{"formula": "orthorhombic CrMg₁₄CaO₁₆", "sg": "Pmmm", "xc": "r²SCAN+U shifted to the HSE06 gap", "computed absorption threshold measured from the band-gap energy [eV]": 0.94, "E_onset (direct absorption, α = 10/μm) [eV]": 3.10, "direct optical absorption coefficient α at λ = 589 nm [per μm]": 0.00, "ideal solar cell efficiency for a 0.5 μm thick absorber with direct absorption only [%]": 2.4}